* NTiZr [Pmn21], O_N, 1 out of 8: GGA-PBEsol density of states within about 0.4 eV of the Fermi level 0.539 states/eV per atom
* GeSi2Sn [P2/m], (100) face, 20.0 Å slab, dangling bonds saturated with H: DFT-LDA work function 4.24 eV
* Sc2IrNi3 [R-3m], neutral Ni vacancy, 24-atom cell, from the pure elements: GGA-PBEsol formation energy 2.14 eV
* Ta4WC5 [C2/m]: GGA-PBEsol elastic Debye temperature 582.1 K
* CN4NbZr4 [Cm], C_i^0, simulation box of 30 atoms: r2SCAN+SOC (remark: doubtful: the cells may differ in a second way, such as a distortion that only some of them made, so their differences needn't come from the stated change) density of states within about 0.4 eV of the Fermi level 0.288 states/eV per atom
* Pd2Zr [I4/mmm], V_Pd^0, supercell of 27 atoms, under palladium-rich conditions: r2SCAN meta-GGA (remark: doubtful: it includes the strain energy of another functional's geometry) formation energy 1.85 eV
* Rh3Pt [P63/mmc], neutral Rh vacancy, 24-atom cell, Pt-rich: HSE06 hybrid DFT (remark: doubtful: it includes the strain energy of another functional's geometry) formation energy 0.99 eV
* GeNi2Y, (10-10)-oriented slab, film thickness ~10 Å, plane indexed on the ordered lattice, Pt replacing the outermost Ni atoms: r2SCAN meta-GGA density of states within about 0.2 eV of the Fermi level 0.620 states/eV per atom
* Br2GeI2Rb2 [I4/mmm], (001) face, 9.1 Å slab: r2SCAN meta-GGA electron affinity 3.47 eV
* C2Ga2Mo3V [P3m1], v_Mo^0 (site 2 of 3), 32-atom cell, chemical potentials of the pure elements: HSE06 hybrid DFT (remark: doubtful: it includes the strain energy of another functional's geometry) formation energy 1.03 eV
* CaCuSi2 [Cmcm]: GGA-PBEsol density of states within about 0.4 eV of the Fermi level 0.301 states/eV per atom
* Co3GeMn2 [P-3m1]: GGA-PBEsol (remark: without LO-TO splitting) highest zone-center phonon frequency 283 cm⁻¹
* FeNi3Pt4 [I4/mmm], (100) face, 9.5 Å slab: GGA-PBEsol surface energy 2.47 J/m²
* RaCa2Sb2 [P-3m1], (10-11) surface, 11.9 Å film: r2SCAN meta-GGA electron affinity 1.91 eV
* GaMnNiPd [I-4m2], Si_Ga, 20% Si doping: r2SCAN+rVV10 density of states within about 0.4 eV of the Fermi level 0.379 states/eV per atom, spin polarisation near the Fermi level -4.42 %, net spin moment of the cell 22.42 μB, largest spin moment on one atom 3.913 μB
* BiSeSn [P3m1], B_i^0, simulation box of 24 atoms: r2SCAN+rVV10 largest shift of a host atom 0.861 Å